Computed values

r2SCAN, with independent particles gives Pu2Ir2Zn (No. 71) a 248 nm k value of the film of 2.64 and a film refractive index at 248 nm of 1.94.